Simulation summary

Compound  Case  Method  Remark  Result
gas-phase reaction Ru(C6H6) + C6H5OH → RuH(OC6H5)(C6H6)  second reactant: a molecular model of a phenolic hydroxyl; surface modeled: an oxidised carbon mask, or a resist  PW6B95-D3(BJ)//ωB97X-D3(BJ) (ωB97X-V for some structures)  not checked against measurements; another of the model's groups binds in the highest saddle, which may lie too low  enthalpic barrier at 298 K from infinitely separated reactants along the triplet reaction path 13.2 kJ/mol
gas-phase reaction AlMe2(OiPr) + HF → AlMe2F + iPrOH  -  ωB97M-V//PBE0-D3(BJ)  not checked against measurements; the reactants first form a complex; the barrier from the reactants' complex may be much higher  single-step enthalpy of the transition state relative to separated reactants at 298 K -40.8 kJ/mol; apparent Gibbs free energy barrier of the single step at 298 K and 1 bar, relative to infinitely separated reactants 2 kJ/mol; apparent Gibbs free energy barrier of the single step at 500 K and 1 bar, relative to infinitely separated reactants 32 kJ/mol; apparent Gibbs free energy barrier of the single step at 700 K and 1 bar, relative to infinitely separated reactants 62 kJ/mol
the gas-phase reaction AsEt3 → AsHEt2 + C2H4  -  PBE0-D3(BJ)  not checked against measurements  one-step enthalpy of the transition state relative to the reactants at 298 K 262.2 kJ/mol; single-step entropy of activation, ΔS‡, at 298 K and 1 bar 7 J/(mol K)
the gas-phase reaction SbBr3 + H2O → SbBr2(OH) + HBr  -  PBE0-D3(BJ)  not checked against measurements; the saddle lies below the separated products; the barrier from the reactants' complex may be much higher  single-step enthalpy of the transition state relative to separated reactants at 298 K 44.3 kJ/mol; activation entropy ΔS‡ at 298 K and 1 bar, elementary step, referenced to the isolated reactants -139 J/(mol K)